Simulation summary

Crystal  Space group  System  Functional  Remark  Result  experiment
ruthenium  #194  I1 stacking fault on (0001), 2% in-plane biaxial tension (strain)  r²SCAN  not checked against measurements  fault energy per unit area 383 mJ/m²  -
tetragonal (P42/nmc) ZrO2 with Gd on 6.25% of the cation sites, Sc on 6.25% of the cation sites and compensating vacancies on 3.12% of the O sites  -  stress-free, one quasi-random Zr28Gd2Sc2O62 cell  HSE  not checked against measurements; the tetragonal cell is distorted, and is tetragonal only on average  shortest cell edge in the pseudocubic setting 5.112 Å; intermediate pseudocubic lattice constant 5.130 Å; longest pseudocubic axis 5.133 Å  -
gaseous GaH2Ph  -  name: dihydrido(phenyl)gallium  CCSD(T)//ωB97X-D3(BJ)  not checked against measurements  vertical ionisation energy (VIE) 9.36 eV; adiabatic IP 9.01 eV; vertical electron affinity (VEA) 0.27 eV; adiabatic electron affinity (AEA) 0.42 eV; VDE of the anion 0.96 eV  -
reaction TiCpCl3* + SiH3* → TiCpCl2* + SiH3Cl* on Si-terminated TiSi(210) (axes b < c < a)  -  -  optB88-vdW//rev-vdW-DF2  this method puts whole depositions too far uphill  ΔEr (each adsorbed species calculated separately) -0.18 eV  -
dissociation of adsorbed SiF2I2 into SiFI2* and F* on Si-terminated t-WSi2(112) (tetragonal)  -  -  rev-vdW-DF2  a lower path, on which other bonds change too, may exist  breaking Si-F bond distance at the TS 1.86 Å; abs(ν_imag) at the TS, rigid slab 129 cm⁻¹; Bader charge on the adsorbate in the transition state (net) -0.63 e; ZPE difference between transition state and initial state -0.05 eV  -
the reaction Mo((CH3)3CN)2(N(CH3)2)2(NH3)* → Mo((CH3)3CN)2(HN(CH3)2)(N(CH3)2)(NH2)* on Mo/N-terminated β-Mo2N(001)  -  -  harmonic transition-state theory on rev-vdW-DF2  this method missed its lab check on barriers; the program warned about an electronic state; only an estimate, as no saddle converged; further bonds break past the saddle  base-10 logarithm of the forward reaction rate constant in s⁻¹ at 200 °C 2.1; base-10 logarithm of the forward reaction rate constant in s⁻¹ at 300 °C 4.0; base-10 logarithm of the forward reaction rate constant in s⁻¹ at 400 °C 5.3; log10(k_rev/s⁻¹) at 300 °C 3.7  -
amorphous Si42C10O64 cell representing H-free SiOC with 9 at.% C  -  one HCl molecule, at one supercell's bottleneck, ringed by 9 Si and 9 O atoms and centred 2.43 Å from the nearest atom of the empty host, with a closest H–O contact of 2.16 Å  PBE0-D3(BJ) on r2SCAN+rVV10 geometries  not checked against measurements; the glass is a bond-switching model; for the intact gas, which may also react with the glass; the top is approximate, as no saddle converged  Ea for permeation (highest transition state on the easiest route through the glass vs. the free gas) 0.56 eV; diffusion activation energy ED (maximum along the most favourable pathway through the glass, measured from the most stable site) 1.10 eV  -
Ge–H bond cleavage in GeH3-H by OH⁻ in aqueous solution  -  3 added explicit waters, c(etchant) = 1 mol/L, along the associative path  PBE0-D3(BJ)/SMD//B3LYP-D4  this method missed its lab check; in ωB97M-V/SMD it lies below a neighboring minimum, so is no barrier from that side  relative Gibbs energy of TS1 (Ge-O formation, 25 °C, separated reactants taken as zero) 104.2 kJ mol⁻¹  -
single gas-phase pair of neutral K and Nb atoms  -  ΔE = E_pair − ΣE_atom, lowest electronic state identified  scalar-relativistic MP2  not checked against measurements  energy relative to the separated atoms at R = 0.35 Å 3858.5 eV; energy relative to the separated atoms at R = 0.4 Å 2678.2 eV; energy relative to the separated atoms at R = 0.45 Å 1908.1 eV; energy relative to the separated atoms at R = 0.5 Å 1404.9 eV; energy relative to the separated atoms at R = 0.6 Å 818.6 eV; energy relative to the separated atoms at R = 0.7 Å 504.1 eV  -
(0001) face of bare cobalt  -  ordered monolayer of the phosphonic acid C12H27O3P (R-PO(OH)2 → RPO3* + H2, R = dodecyl), 4.76 molecules/nm², 1 per cell  rev-vdW-DF2  this kind of calculation missed its lab check; such changes were mostly too negative  work function change upon coating -1.86 eV  -
palladium boride (Pd5B2)  #15  -  optB88-vdW//rev-vdW-DF2  not checked against measurements; counts from a falsely ferromagnetic state of an element  E_form -0.22 eV/atom  formation enthalpy = -179.3 kJ/mol (Mn5C2 type)
an isolated pair of neutral Cl and Pt atoms  -  lowest electronic state found, classical scattering by the repulsive part of the potential, by centre-of-mass energy  scalar-relativistic LDA  not checked against measurements  momentum transfer cross-section σmt at a collision energy of 100 eV 4.00 Å²; momentum transfer cross-section σmt at a collision energy of 300 eV 2.58 Å²; momentum transfer cross-section σmt at a collision energy of 1000 eV 1.43 Å²; momentum transfer cross-section σmt at a collision energy of 3000 eV 0.735 Å²  -
wurtzite GaN  P63mc  Re on Ga's site, in its lowest form at each charge  r²SCAN  not checked against measurements  lowest principal elastic dipole moment at charge +2 and EF = Ev (positive sign: defect expands the lattice) 2.0 eV; intermediate principal value of the force dipole tensor (elastic dipole, positive for dilation of the crystal) in the +2 charge state, EF at the valence band top 10.2 eV; highest elastic dipole principal value for the defect with charge +2, Fermi level at the top of the valence band (expansion positive) 10.2 eV  -
Pt-Cu-In compound Pt2CuIn  #123  at the r2SCAN equilibrium geometry  HSE06 + Boltzmann transport with a constant mean free path  not checked against measurements  three-axis average of the transverse orbital MR at a field-mean free path product of 100 T nm 2.3 %; three-axis average of the transverse orbital MR at a field-mean free path product of 1000 T nm 54 %; longitudinal orbital MR ratio [ρ(B) − ρ(0)]/ρ(0) at Bℓ = 100 T nm, three-axis mean 0.92 %; longitudinal orbital MR ratio [ρ(B) − ρ(0)]/ρ(0) at Bℓ = 1000 T nm, three-axis mean 18 %  -
free-standing HfO2 slab (parent phase: polar orthorhombic Pca21, orientation: (001), cation layers: 6)  -  polar axis along c, 1×2 supercell (52 Å²) with 2 OH⁻ adsorbed on the positive surface and 2 H⁺ on the negative surface, 2 La substituting for Hf and 1 oxygen vacancy, dopants in the outermost cation layer of the negative polar surface  PBEsol on r2SCAN+rVV10 geometries  not checked against measurements; includes a lasting rearrangement of the host; sensitive to the arrangement of H  dopant-induced shift in the vacuum-level step ΔE_vac (P+ surface minus P− surface) 0.41 eV  -
C  Fd-3m  Ge on C's site next to interstitial H, charge +1, atom: Ge with 4 C at 1.77 to 1.79 Å, part of the defect  r2SCAN ΔSCF  such values missed their lab check  Ge 2p core-level binding energy shift relative to substitutional Ge on the C site in charge state 0 0.93 eV; initial-state Ge 2p binding-energy shift with respect to the Ge_C defect with charge 0 0.93 eV; core-hole screening contribution to the Ge 2p binding-energy shift with respect to substitutional Ge_C with charge 0 0.00 eV  -
gaseous TiF4(NH3)  -  name: amminetetrafluorotitanium  ωB97M-V//ωB97X-D3(BJ)  -  Ti 3d component of the MO hosting the attached electron after geometry relaxation of the anion 75 %; F 2p component of the MO hosting the attached electron after geometry relaxation of the anion 13 %; contribution from outside the free atoms' occupied shells to the extra electron's orbital in the optimised anion 10 %; root-mean-square (RMS) radius of the orbital occupied by the extra electron in the geometry-optimized anion 1.1 Å  -
vacuum-separated ZrO2 (-111) slab containing 5 cation layers and constructed from the monoclinic structure (space group P21/c)  -  εxx = εyy = -1.5%, clean slab  r2SCAN+rVV10  not checked against measurements  in-plane stress along the 6.66 Å cell edge in the bulk crystal at the same strain (tensile positive) -6.00 GPa; normal stress in the film plane at 90° to the 6.66 Å cell edge for bulk material under identical strain (compression negative) -7.05 GPa; absolute value of the bulk shear stress τxy at the film's strain (x along the 6.66 Å lattice vector, z along the film normal) 0.86 GPa; surface stress fxx (x along the 6.66 Å cell edge, tensile > 0) 3.51 N/m; surface stress perpendicular to the 6.66 Å cell edge (tensile positive) 2.20 N/m; shear surface stress along the 6.66 Å cell edge (absolute value) 0.14 N/m  -
gas-phase reaction WO2Et2 → WO2HEt + C2H4  -  -  PBE0-D3(BJ)  not checked against measurements  reaction enthalpy ΔHr at T = 298 K 141.7 kJ mol⁻¹; entropy change of the reaction at 298 K and 1 bar 140 J/(mol K)  -
amorphous SiO2 with 4.1 OH/nm²  -  band of the Si-O stretch of OH bonded to Si (mixed with the bend of OH bonded to Si; motion of the slab's own bonds; the higher in wavenumber of 2 such; one mode per cell) at the reacting site after the step O-H* + SiH3(NiPr2) → O-SiH3* + HNiPr2, lateral cell size 1.5 nm²  rev-vdW-DF2  such values missed their lab check in r2SCAN+rVV10; one small patch, and a learned potential made the glass; the product may have lower forms  band position (harmonic approximation) 1037 cm⁻¹  -
3C-SiC  F-43m  Na on C's site, charge +3, Na relaxed off the site  HSE  from a small supercell, whose images affect the defect strongly; rough, as an atom is too loosely held to be harmonic  minimum principal value of the onsite force-constant tensor Φii of the sodium atom 5.0 eV/Å²; Na self-force constant in the principal direction of intermediate stiffness 11.0 eV/Å²; on-site spring constant k_max of sodium in the direction of greatest stiffness 11.6 eV/Å²  -
amorphous Ta2O5 with 4.7 OH/nm²  -  MoCl5 adsorbed on a full inhibitor layer of acetic acid (bound by AcOH + OH* → C2H3O2* + H2O; 3.9 per nm²), less one molecule per cell,, lateral cell area: 1.27 nm²  rev-vdW-DF2//r2SCAN+rVV10  not checked against measurements; one patch of a glass that a learned potential made; the slab has a lower form  molecular adsorption energy (negative if bound) -1.40 eV  -
NiCl2(10-14) with an extra NiCl2 formula unit  -  reaction Ni(acac)2* → Ni(acac)2(g) at the added Ni atom (originally bonded to 4 Cl), lateral cell area of 1.44 nm²  ωB97M-V//r2SCAN+rVV10  not checked against measurements; another spin state is close in energy  desorption energy (E_des) of the etch product 2.15 eV  -
Sr-doped polar orthorhombic HfO2 (Pca2₁) with Sr on 3.12% of cation sites and charge-compensating vacancies on 1.56% of O sites  -  film orientation (001), +1% biaxial strain, Hf31SrO63 simulation cell, one quasi-random structure  r2SCAN+rVV10  not checked against measurements  lattice parameter a 5.296 Å; cell parameter b 5.073 Å; cell length c 5.037 Å  -
sinoite (disilicon dinitride oxide)  -  C_N-V_O, charge +2, spin 1/2, about C1 symmetry, nucleus: C with 3 Si at 1.80 to 1.81 Å, part of the defect and with the most spin  HSE  -  smallest-magnitude principal component of the carbon-13 HFC tensor -6.70 MHz; ¹³C hyperfine tensor eigenvalue with the second-largest absolute value -6.83 MHz; ¹³C hyperfine tensor eigenvalue with the largest absolute value 194 MHz; part of the ¹³C hyperfine constant a_iso due to core-electron spin polarization -75.7 MHz  -
MeNH2 adsorbed on Si(111), with one H on each top Si atom  -  coverage 0.87 per nm², intact  HSE06-D3//r2SCAN+rVV10  not checked against measurements  energy of adsorption, negative when adsorption is favorable -0.24 eV  -
La,Y-codoped polar orthorhombic (Pca2_1) Hf0.5Zr0.5O2 with La on 3.12% and Y on 3.12% of the cation sites and compensating vacancies on 1.56% of the O sites  -  zero pressure, one Hf15Zr15LaYO63 SQS  r2SCAN+rVV10  not checked against measurements  BH 207 GPa; GH 106 GPa  -
CHC(O)CC(C)O adsorbed on Mo(321)  -  -  rev-vdW-DF2  -  d_min(C–Mo), adsorbate C to surface Mo 2.11 Å; d_min(O–Mo), adsorbate O to surface Mo 2.13 Å; longest C-C bond length in the adsorbate 1.47 Å; C-O bond length of the adsorbed species 1.40 Å; C-H bond length of the adsorbed species 1.11 Å  -
substitutional F at the O site in a-InGaZnO with In:Ga:Zn = 1:4:1  -  O site originally coordinated by three Ga atoms at 1.83, 1.87 and 1.97 Å  HSE  a learned potential made the glass; not checked against measurements; one site in one model  reaction energy Er for occupying the vacant O site from ½F2 (charge state going from 0 to +1, electron chemical potential at the CBM, negative if downhill) -4.30 eV; reaction energy Er for occupying the vacant O site from ½F2 (charge state going from +2 to +1, electron chemical potential at the CBM, negative if downhill) -4.99 eV  -
gaseous FeH2(CO)2  -  name: dicarbonyldihydridoiron  ωB97M-V//ωB97X-D3(BJ)  spin-contaminated  negative-ion energy change on relaxing from the neutral's geometry -0.38 eV  -
zinc- and silicon-codoped wurtzite Al0.75Sc0.25N, with 8.33% and 8.33% of cation sites occupied, respectively  -  zero pressure, one Al28Sc12Si4Zn4N48 SQS  r2SCAN+rVV10  -  effective coordination number around Zn 3.9; average bond length of Zn 2.039 Å; effective coordination number around N 3.6; average bond length of N 1.915 Å  -
gas-phase reaction Bi(NiPr2)3 → Bi(NHiPr)(NiPr2)2 + propene  -  -  transition-state theory on PBE0-D3(BJ)  not checked against measurements  log10 of the first-order rate coefficient at the high-pressure limit, in s⁻¹, at 200 °C -12.2; log10 of the first-order rate coefficient at the high-pressure limit, in s⁻¹, at 300 °C -7.7; log10 of the first-order rate coefficient at the high-pressure limit, in s⁻¹, at 400 °C -4.5  -